Computed values

formula & symmetry & case & functional & nearest-neighbour Ir–Te distance, charge state 0 [Å] & Δr(Ir) from the lattice site, q = 0 [Å] \\
\hline
rhombohedral Sb2Te3 & R-3m & Ir on Sb's site & r2SCAN+rVV10 & 2.69 & 0.29 \\